Calculated properties

Calculations on magnesium-site tungsten (WMg) in Mg$_3$CdTe$_4$ (P$\bar{4}$3m, #215) (atomically ordered alloy) with DD-RSH-CAM yield a ZPL for capture of a valence-band hole (initial charge state 0) of 1.75 eV, a d$_{FC}$ (hole capture, initial charge state 0) of 0.32 eV, an average phonon energy for hole capture in charge state 0 of 21 meV, a lower-bound estimate of the Huang–Rhys parameter S for hole trapping in charge state 0 of 15.4, a crossing-point barrier for nonradiative multiphonon hole capture by the center in charge state 0 of 1.59 eV and a photoluminescence peak energy for radiative recombination of a valence-band hole with the defect in charge state 0 of 1.43 eV.
With r2SCAN+rVV10 with HSE06 band edges, we obtain for aluminum-site palladium (PdAl) in In$_3$AlAs$_4$ (P$\bar{4}$3m, #215) (atomically ordered alloy) a ZPL for capture of a valence-band hole (initial charge state -1) of 0.67 eV.
Calculations on interstitial Ru in MgZn3Se4 (P-43m) (an ordered alloy) with r2SCAN with HSE06 band edges (remark: a lower state may be missing) yield a zero-phonon line for electron capture in charge state +2 of 1.56 eV, a relaxation energy for electron capture in charge state +2 of 0.43 eV, a ⟨ħω⟩ (e⁻ capture, initial q = +2) of 20 meV, a lower limit of the Huang-Rhys parameter for electron capture at q = +2 of 21.6, a classical nonradiative multiphonon (NMP) barrier for electron capture in charge state +2 of 0.73 eV and a 300 K emission peak width (FWHM) for capture of a CBM electron by the +2 charge state of 0.36 eV.
Calculations on titanium-site palladium (PdTi) in anatase TiO$_2$ with HSE06 yield a ZPL for capture of a valence-band hole (initial charge state -1) of 2.44 eV, a d$_{FC}$ (hole capture, initial charge state -1) of 0.93 eV, an average phonon energy for hole capture in charge state -1 of 84 meV, a lower-bound estimate of the Huang–Rhys parameter S for hole trapping in charge state -1 of 11.1, a crossing-point barrier for nonradiative multiphonon hole capture by the center in charge state -1 of 0.61 eV and a photoluminescence peak energy for radiative recombination of a valence-band hole with the defect in charge state -1 of 1.51 eV.
Calculations on sulfur-site bismuth (BiS) in cubic ZnS with HSE06 (remark: not checked against measurements) yield a ZPL for capture of a valence-band hole (initial charge state -1) of 1.79 eV, a d$_{FC}$ (hole capture, initial charge state -1) of 0.39 eV, an average phonon energy for hole capture in charge state -1 of 28 meV, a lower-bound estimate of the Huang–Rhys parameter S for hole trapping in charge state -1 of 13.8, a crossing-point barrier for nonradiative multiphonon hole capture by the center in charge state -1 of 1.27 eV and a photoluminescence peak energy for radiative recombination of a valence-band hole with the defect in charge state -1 of 1.41 eV.
Calculations on Rh on Mg's site in MgAl2O4 spinel (Fd-3m) with HSE06 yield a zero-phonon line for electron capture in charge state +1 of 4.99 eV, a relaxation energy for electron capture in charge state +1 of 1.45 eV, a ⟨ħω⟩ (e⁻ capture, initial q = +1) of 81 meV, a lower limit of the Huang-Rhys parameter for electron capture at q = +1 of 18.0, a classical nonradiative multiphonon (NMP) barrier for electron capture in charge state +1 of 2.16 eV and a PL peak position for radiative electron capture by the +1 charge state of 3.54 eV.
With DD-RSH-CAM, we obtain for aluminum-site titanium (TiAl) in Al$_4$Sb$_3$As (P$\bar{4}$3m, #215) (atomically ordered alloy) (remark: this method missed its lab check on levels) a ZPL for capture of a valence-band hole (initial charge state -1) of 0.93 eV, a d$_{FC}$ (hole capture, initial charge state -1) of 0.12 eV, an average phonon energy for hole capture in charge state -1 of 29 meV, a lower-bound estimate of the Huang–Rhys parameter S for hole trapping in charge state -1 of 4.0, a crossing-point barrier for nonradiative multiphonon hole capture by the center in charge state -1 of 1.41 eV and a photoluminescence peak energy for radiative recombination of a valence-band hole with the defect in charge state -1 of 0.81 eV.
With DD-RSH-CAM, we obtain for a silver interstitial defect ($\mathrm{Ag_{i}}$) in HfZrO$_4$ (P$\bar{1}$, #2) (atomically ordered alloy) (remark: a lower state may be missing; the carriers may be the host's own; this method missed its lab check on levels) a zero-phonon line for electron capture in charge state +2 of 4.36 eV, a relaxation energy for electron capture in charge state +2 of 1.53 eV, a ⟨ħω⟩ (e⁻ capture, initial q = +2) of 63 meV, a classical nonradiative multiphonon (NMP) barrier for electron capture in charge state +2 of 1.31 eV, a PL peak position for radiative electron capture by the +2 charge state of 2.83 eV and a 300 K emission peak width (FWHM) for capture of a CBM electron by the +2 charge state of 0.80 eV.